Computed values

| Compound | Symmetry | Functional | Other spins edge below the valence band top [eV] | Other spins edge above the conduction band bottom [eV] |
|---|---|---|---|---|
| monoclinic rubidium strontium plutonium oxide (Rb3Sr2PuO6) | C2/m, #12 | r2SCAN+U | 0.79 | 0.41 |
| monoclinic thallium copper neptunium sulfide (Tl2Cu2NpS4) | C2/m, #12 | r2SCAN meta-GGA | 0.17 | 0.77 |
| orthorhombic Rb2VO(P2O7) | P2_12_12_1, #19 | r2SCAN+U | 1.43 | 0.71 |
| orthorhombic sodium europium magnesium antimonide (Na2EuMgSb2) | Pmc2_1, #26 | r2SCAN+rVV10 | 0.93 | 0.20 |
| triclinic C11H9Br3Cu2N2O2 | P-1, #2 | r2SCAN+rVV10 | 0.03 | 1.71 |
| Rb2KMnO4 | Imm2 | r2SCAN+U | 1.20 | 0.27 |
| NaEu(C2O4)(SO3)·3H2O | P-1 | r2SCAN+rVV10 | 0.14 | 3.27 |
| monoclinic vanadium oxide (V3O5) | P2/c, #13 | r2SCAN+U | 2.46 | 0.82 |
| orthorhombic rubidium sodium titanium fluoride (RbNa2TiF6) | Pnnm, #58 | r2SCAN+U | 4.64 | 0.45 |
| monoclinic calcium chromium vanadium oxide (Ca2CrVO7) | Cm, #8 | r2SCAN+U | 1.90 | 0.74 |
| NaNpP2O7 | C2 | r2SCAN+U | 3.03 | 0.24 |
| monoclinic lithium calcium manganese fluoride (LiCaMnF6) | C2/c, #15 | r2SCAN+U | 2.43 | 2.17 |
| triclinic manganese hafnium vanadium oxide (MnHfV2O6) | P1, #1 | r2SCAN+U | 0.77 | 1.08 |
| CsMgTiF6 | Imma | r2SCAN+U | 3.87 | 0.63 |
| rhombohedral rubidium indium plutonium iodide (RbIn2PuI6) | R3, #146 | r2SCAN+U | 0.06 | 1.75 |
| triclinic Li2CrV(P2O7)2 | P1, #1 | r2SCAN+U | 1.54 | 1.28 |
| SrCoPuO6 | P-31c | r2SCAN+U | 0.00 | 0.24 |
| C12H10Cl2CuN2O5 | P-1 | r2SCAN+rVV10 | 0.22 | 0.32 |
| monoclinic rubidium neptunium fluoride (Rb2NpF7) | C2/c, #15 | r2SCAN+U | 0.90 | 1.06 |
| orthorhombic Ce3BiO4Cl4 | Pmm2, #25 | r2SCAN+U | 2.39 | 0.41 |
| tetragonal Ba3EuBr4F4 | P4mm, #99 | r2SCAN+rVV10 | 4.02 | 0.03 |
| monoclinic lithium titanium fluoride (Li3TiF6) | C2/c, #15 | r2SCAN+U | 4.40 | 0.68 |
| monoclinic thallium indium chromium chloride (TlIn2CrCl6) | P2_1/c, #14 | r2SCAN+U+rVV10 | 0.14 | 1.03 |
| triclinic AgB2S4O16 | P-1, #2 | r2SCAN meta-GGA | 0.22 | 5.22 |
| orthorhombic SrEuO(BO3) | Pnma, #62 | r2SCAN meta-GGA | 0.92 | 3.27 |
| Cs2NpO2F4 | C2/m | r2SCAN+U | 0.46 | 0.30 |
| C8H16CuN8Pt | P-1 | r2SCAN+rVV10 | 0.43 | 0.75 |
| 6H-CsNiF3 | P63/mmc | r2SCAN+U | 0.15 | 0.18 |
| monoclinic lanthanum neptunium oxide (La2NpO6) | C2/m, #12 | r2SCAN+U | 0.56 | 0.51 |
| monoclinic BaMn2TiSi2O10 | P2_1/m, #11 | r2SCAN+U | 0.69 | 2.81 |
| triclinic V6O7F5 | P1, #1 | r2SCAN+U | 2.51 | 1.61 |
| Cs2TcOF5 | I4mm | r2SCAN meta-GGA | 2.77 | 0.77 |